the reaction CH2CH(CH2)O* + O* → CH2CH(CH)O* + OH* on Mo(111) by optB88-vdW//rev-vdW-DF2 (remark: not checked against measurements) -> ΔE_rxn (species adsorbed separately) 0.50 eV
dissociation of adsorbed cyclo[CH2CH2CH2CH2CH2CH2] into cyclo[CH2CH2CH2CH2CH2CH]* and H* on N/Ti-terminated TiN(100) by RPBE//rev-vdW-DF2 (remark: not checked against measurements) -> ΔE_rxn (species adsorbed separately) 1.26 eV
CH3CH(CH3)C(CH3)CH3* dissociation to CH3C(CH3)C(CH3)CH3* + H* at the (10-11) surface of ruthenium by RPBE//rev-vdW-DF2 (remark: not checked against measurements) -> ΔE_rxn (species adsorbed separately) -0.49 eV
CH2CO* dissociation to CH2C* + O* at the (111) surface of iridium by RPBE//rev-vdW-DF2 (remark: not checked against measurements) -> ΔE_rxn (species adsorbed separately) -0.15 eV
dissociation of adsorbed C2H5 to adsorbed CH3 and CH2 on N-terminated ε-TaN(10-11) by rev-vdW-DF2 (remark: not checked against measurements) -> ΔE_rxn (species adsorbed separately) -0.38 eV
dissociation of adsorbed cyclo[CH2CH2CHCHCH] into adsorbed CpH and H on the Al/Ir-terminated IrAl(110) surface by optB88-vdW//rev-vdW-DF2 (remark: not checked against measurements) -> ΔE_rxn (species adsorbed separately) -0.51 eV
otherwise uncovered silicon (001) surface with 2×1 periodicity, reaction CH3* + H* → CH4(g) (recombinative desorption) at facing atoms of two dimer rows (Si-CH3 and Si-H), 2.36 nm² surface cell by rev-vdW-DF2//r2SCAN+rVV10 (remark: not checked against measurements; a bare dimer is flat rather than buckled in some state; a state with two lone dangling bonds may have a lower, spin-polarized form) -> reaction energy to the separated products 1.26 eV, pre-desorption reaction energy (to adsorbed products) 1.36 eV, product desorption energy -0.10 eV
reaction Ru(CH3C(O)CC(CH3)O)(acac)2* → Ru(acac)2* + CH3C(O)CC(CH3)O* on Al-terminated RuAl(100), acac: acetylacetonate by r2SCAN+rVV10//rev-vdW-DF2 (remark: this method puts whole depositions too far uphill; close to its periodic image, so may depend on the cell's size) -> ΔE_rxn (species adsorbed separately) -1.71 eV